crystal, space group, case, method, remark, result
CaCd2As2 (0001) (P-3m1) on top of Si (111) (Fd-3m), -, -, r²SCAN+rVV10, -, shortest distance across 2.44 Å
P63/mmc Ta4AlC3(0001) on P-3m1 Sb2Te(0001), -, -, r²SCAN+rVV10, -, work of separation 1.82 J/m²; shortest distance across 2.73 Å; contact potential 0.585 eV
BiLa3O6, #206, -, r2SCAN, -, shear modulus 41 GPa; Young's modulus 110 GPa
P21/c ZrO2(11-1) on I-42d AgInTe2(001), -, -, r²SCAN+rVV10, -, work of separation 0.375 J/m²; shortest distance across 2.16 Å; interface dipole -0.800 eV
MgS (100) (Fm-3m) on top of AlGaN2 (100) (Pmc2_1) [wurtzite (11-20)], -, -, r²SCAN+rVV10, -, work of separation 2.47 J/m²; shortest distance across 2.07 Å; interface dipole -0.703 eV
In4Se3 (010) (Pnnm) on top of ZnAl2O4 (100) (Fd-3m), -, -, r²SCAN+rVV10, -, shortest distance across 2.09 Å; interface dipole -1.46 eV
CrBr3 (0001) (R-3) on top of Cs2GeF6 (111) (Fm-3m), -, -, r²SCAN+rVV10, -, work of separation 0.182 J/m²; shortest distance across 3.41 Å; interface dipole 0.229 eV
I-42d CdGeAs2(101) on Fm-3m Xe(110), -, -, r²SCAN+rVV10, -, work of separation 0.144 J/m²; shortest distance across 3.47 Å; interface dipole 0.342 eV
InCoTc, #107, (103) face, r2SCAN, -, surface energy 1.38 J/m²
interface of AlSb0.875As0.125 with Ga0.25Al0.75Sb on Ga0.25Al0.75Sb(001), -, -, HSE06 with spin–orbit coupling, -, electron barrier from the first layer into the second 0.107 eV; hole barrier from the first layer into the second -0.132 eV; calculated first layer's gap 1.44 eV; calculated second layer's gap 1.42 eV
Mo (110) in contact with wurtzite-type ZnO (10−10), -, -, r²SCAN+rVV10, this method failed a lab check: a work of adhesion's change between two substrates, work of separation 2.30 J/m²; work of adhesion (at most twice the metal's surface energy) 2.30 J/m²; contact angle 109 degrees
Hf2N2S (0001) (P-3m1) on top of InN (0001)A (P6_3mc), -, -, r²SCAN+rVV10, -, work of separation 1.74 J/m²; shortest distance across 1.87 Å
Na (111) (Im-3m) on top of Mo3Te4 (10-11) (R-3), -, -, r²SCAN+rVV10, -, work of separation 1.28 J/m²; shortest distance across 2.72 Å; contact potential -2.38 eV
"BaSrTi2O6 (100) (I4mm) [perovskite (110)] grown on Si (110) (Fd-3m), coincidence cell 2", -, -, r²SCAN+rVV10 with HSE06 band edges, -, valence offset (film less substrate) -2.80 eV; conduction offset (film less substrate) -0.613 eV
TaOsTe4 (2L), -, -, r²SCAN+rVV10, -, normal stiffness 43.4 GPa/nm; shear stiffness 22.2 GPa/nm; gap between the layers' outermost nuclei 2.67 Å
ScB2 (11-20) (P6/mmm) on top of Cu2ZnSnS4 (100) (I-4), -, -, r²SCAN+rVV10, this method failed a lab check: work of separation, work of separation 2.17 J/m²
GaSc4Te3, #221, -, r²SCAN+rVV10, -, bulk modulus 71 GPa
I4/mmm Rb2HgO2(110) on Pnna BiNbO4(010), -, -, r²SCAN+rVV10, -, work of separation 0.463 J/m²; shortest distance across 2.35 Å; interface dipole -0.820 eV
"CaHCl (001) (P4/nmm) on top of BiOI (001) (P4/nmm), coincidence cell 2", -, -, r²SCAN+rVV10, -, work of separation 0.173 J/m²; shortest distance across 3.54 Å; interface dipole 0.0871 eV
Pm-3m NdZn(110) on Pbcn MgNb2O6(010), -, -, r²SCAN+rVV10 with HSE06 band edges, this method failed a lab check: a barrier's change between two metals on one substrate; 4f levels left out, electron barrier 0.488 eV; hole barrier 4.69 eV
interface of Ga0.6875In0.3125Sb with In0.1875Al0.125Ga0.6875Sb on In0.25Al0.75Sb(001), -, -, HSE06 with spin–orbit coupling, -, electron barrier from the first layer into the second 0.143 eV; hole barrier from the first layer into the second 0.0372 eV; calculated first layer's gap 0.255 eV; calculated second layer's gap 0.436 eV
Fd-3m Ge(110) on Pmmn CrSBr(001), -, -, r²SCAN+rVV10, -, work of separation 0.134 J/m²; shortest distance across 3.48 Å; interface dipole -0.720 eV
NbP (001) (I4_1md) on top of CaGa2As2 (11-20) (R-3m), -, -, r²SCAN+rVV10, -, shortest distance across 2.48 Å; interface dipole 0.457 eV
interface of Zn0.8125Mg0.1875O with ZnO on GaN(0001), -, -, HSE06 with spin–orbit coupling, this method failed a lab check: barrier for holes, hole barrier from the first layer into the second -0.139 eV